Simulation summary

(111)-oriented MgAg₃Sn surface [Cmcm, no. 63] / r²SCAN / γ_surf 0.8 J/m2
ZnSnF4 [Cmc21] / r2SCANh / theoretical min. direct gap 5.48 eV / ρ_calc 5.05 g/cm^3 / formation energy with respect to competing phases 23 meV/atom
SrP [P6̄2m, no. 189] / derived from AMSET without the carriers' screening of phonons (r2SCAN's bands fitted to HSE06's, with spin-orbit coupling), and from the phonons' Boltzmann equation (r2SCAN) / p-type zT_max at 900 K with κ_lat extrapolated from 300 K 0.264
CaZnSe₂ [Pmn2₁, no. 31] / r2SCAN+rVV10 / mean atomic volume 24 Å^3/atom
hexagonal TaSi₂ / r2SCAN+rVV10 / E_form -0.5 eV/atom [measured: formation enthalpy -27.9 kcal/mol (298 K)]
chalcopyrite AgInS₂ / r2SCAN+rVV10 / E_form -0.6 eV/atom
zircon-type ScVO₄ [I4₁/amd, no. 141] / r²SCAN / average sound velocity v_m 3.87 km s⁻¹ / fastest elastic wave speed in any crystal direction 9.15 km s⁻¹ / lowest elastic wave velocity along any direction 2.64 km s⁻¹ / characteristic acoustic impedance of the polycrystalline material 29.3 MRayl / minimum lattice thermal conductivity at room temperature (Cahill model) 1.24 W/m-K
Cd3ZnSe4 [I-42m], (103) surface / r2SCAN+rVV10 / γ_surf 0.7 J/m2